Computed values

[HSE06 ΔSCF on r2SCAN geometries] amorphous InGaZnO4, In atom (with a share of the trapped electrons; neighbours O at 2.10, 2.30 and 2.34 Å; nearest metal In at 2.82 Å; 2.56 Å from the defect) at interstitial H (charge -1; as a hydroxyl; nearest metals In at 2.5 Å, In at 2.5 Å, In at 2.6 Å, Zn at 2.9 Å and Ga at 3.1 Å) (remark: not checked against measurements; a learned potential made the glass; metals trap two of the electrons, and in HSE06 such forms are almost never as stable as charge +1; includes a lasting rearrangement of the glass; without the cell's charged background, about 0.2 eV higher per unit of positive charge): In 3d core-level binding energy shift relative to the In average in the defect-free film = -0.05 eV